First-principles data

## calcium tin iodide (Ca<sub>2</sub>SnI<sub>3</sub>) in No. 166
r²SCAN+rVV10 results
mass of iodine liberated in step 1 relative to initial sample mass: 21.9 %